- isolated system of one neutral copper atom and one neutral bromine atom, lowest electronic state found, the interaction energy over the bare nuclei's repulsion: scalar-relativistic r2SCAN (remark: not checked against measurements) Coulomb screening function at an internuclear distance of 0.25 Å 0.177, Coulomb screening function at an internuclear distance of 0.3 Å 0.140, Coulomb screening function at an internuclear distance of 0.35 Å 0.108, Coulomb screening function at an internuclear distance of 0.4 Å 0.0846, Coulomb screening function at an internuclear distance of 0.45 Å 0.0681, Coulomb screening function at an internuclear distance of 0.5 Å 0.0553